With PET-OMat-S (machine-learned potential), we obtain for La₂CoNi₇Zn₂ (P6̄m2, #187) (+3% biaxial strain in the (0001) plane) an E_strained − E_unstrained of 16.70 meV atom⁻¹ and a mean biaxial stress (tension positive) of 5.655 GPa.
Calculations on SiC (P3m1) with LDA yield an electronic density of states near the Fermi level (within about 0.4 eV) of 0.219 states/eV per atom.
Calculations on ordered InTe₀.₅S₀.₅ (Fmmm, #69) (+1.6% biaxial strain in the (001) plane) with PBEsol yield an E_strained − E_unstrained of 2.068 meV atom⁻¹ and a mean biaxial stress (tension positive) of 0.883 GPa.
With LDA, we obtain for CoNiIn₂ (P4/mmm, #123) (+2% biaxial strain in the (100) plane) an electronic density of states near the Fermi level (within about 0.2 eV) of 0.654 states/eV per atom, an average Fermi velocity of 4.006 10⁵ m/s, a spin polarisation near the Fermi level of -0.77 %, a largest local magnetic moment (spin contribution) of 0.308 μ_B, an E_strained − E_unstrained of 4.635 meV atom⁻¹ and a mean biaxial stress (tension positive) of 2.608 GPa.
Calculations on TlPbI₃ (Pm3̄m, #221) with BLYP yield a Voigt–Reuss–Hill shear modulus of 4.54 GPa, an E_VRH of 12.16 GPa, an elastic constant C11 of 27.90 GPa, an elastic constant C12 of 4.85 GPa and an elastic constant C44 of 2.15 GPa.
Calculations on Pb₅CdTe₆ (C2/m, #12) with SevenNet-0 (machine-learned potential) yield a formation enthalpy of -0.41 eV atom⁻¹.
With MACE-MPA-0 (machine-learned potential), we obtain for Ni₃Sn₂Sb₂ (Cm, #8) (+3% biaxial strain in the (001) plane) an average volume per atom of 19.2 A^3/atom.
With r2SCAN, we obtain for Sr₃V₂TlO₈ (Aem2, #39) a largest local magnetic moment (spin contribution) of 0.780 μ_B.